MoNi2Cu in P4/mmm
functional: PET-OMat-S (machine-learned potential)
C<sub>44</sub>: 125.7 GPa
Hill-averaged Poisson ratio: 0.315
polycrystalline P-wave velocity: 5.589 km s⁻¹
shear sound speed (polycrystalline): 2.908 km s⁻¹
Debye temperature (elastic): 420.5 K

Sc<sub>4</sub>IrNi<sub>2</sub>Zn in R-3m
functional: MACE-MPA-0 (machine-learned potential)
C<sub>44</sub>: 48.20 GPa
Hill-averaged Poisson ratio: 0.305
polycrystalline P-wave velocity: 5.002 km s⁻¹
shear sound speed (polycrystalline): 2.648 km s⁻¹
Debye temperature (elastic): 343.3 K